a free-standing (101) film of 8 cation layers cut from polar orthorhombic (Pca21) HfO2, polar axis c, with 1 × (F⁻ added on the positive face and H⁺ added on the negative face) per 36 Å² cell
functional: r2SCAN+rVV10
remark: not checked against measurements; the bare film is only metastable
energy change from the bare film (per pair of charges put on the faces, taking up HF, negative if favorable): -4.154 eV

t-Hf0.5Zr0.5O2 (001) slab in vacuum (P42/nmc, 6 cation layers), indexed on a 3.6 × 3.6 × 5.2 Å cell, Hf and Zr in alternate planes, with 1 × (O replaced by 2 Cl) on each face per 26 Å² cell
functional: r2SCAN+rVV10
remark: not checked against measurements; the bare film is only metastable; it may have no barrier to the lower form; only metastable
energy change from the bare film (per O replaced by 2 Cl, taking up HCl and giving off H2O, negative if favorable): -0.487 eV
change in ionisation energy from the bare film (from the bulk band edge, mean of both faces): 1.06 eV